Compound	Symmetry	Case	Functional	Remark	Result
a-InGaZnO (In:Ga:Zn = 2:1:1)	-	Ga atom (neighbours O at 1.78, 1.80 and 1.85 Å; nearest metal In at 3.04 Å; 2.18 Å from the defect) at an O vacancy (charge +1; the missing O was bonded to 3 In and 1 Ga; nearest metals In at 1.9 Å, Ga at 2.2 Å, In at 2.7 Å, In at 3.4 Å and In at 3.6 Å)	HSE06 on r²SCAN geometries	not checked against measurements; a learned potential made the glass; this method's Ga and In couplings were 30 to 70% too small in two measured radicals; the isotropic part lacks core polarization; this form is never the stable one in HSE06	a_iso for ⁶⁹Ga 553 MHz; ⁶⁹Ga hyperfine tensor eigenvalue closest to zero 510 MHz; principal value of A(⁶⁹Ga) with the second-largest magnitude 510 MHz; principal ⁶⁹Ga hyperfine coupling constant of largest magnitude 640 MHz
alpha-Al2O3	R-3c	In on Al's site, charge +1, spin 1/2, about C1 symmetry, nucleus: O with 3 Al at 1.86 to 2.06 Å and 1 In at 2.37 Å, with the most spin	PBEsol on HSE06 geometries	-	isotropic part of the ¹⁷O hyperfine tensor -21.8 MHz; A_dip(¹⁷O) (A∥ = A_iso + 2A_dip) -57.2 MHz; ¹⁷O quadrupole coupling constant -5.85 MHz; spin-up minus spin-down electron count in the atom's Voronoi cell 0.363 electrons
elemental Ru in bulk form	P63/mmc	etch reaction Ru(s) + Hacac(g) → Ru(acac)(g) + 0.5 H2(g)	r²SCAN+rVV10	another spin state is close in energy	overall reaction energy per atom removed 5.21 eV
XeF₂ on the bare copper (111) surface	-	coverage 1.14 per nm², reacted: split into Xe (unbound) and 2 × F (on Cu), 2 Xe-F bonds opened	r²SCAN+rVV10	this method missed its lab check	reactive adsorption energy relative to the gas-phase molecule (negative = exothermic) -5.19 eV